{"formula": "Ba3Ag4Ga4", "sg": "Immm", "case": "(110) surface", "xc": "r²SCAN", "E_surf [J m⁻²]": 0.64}